Simulation summary

formula	symmetry	case	functional	strain-induced change in total energy [meV/atom]	tension-positive uniaxial stress [GPa]
SnNa₂GeCl₆	R3, rhombohedral	uniaxial strain ∥ [1-100]: -1%	LDA	0.041	-0.058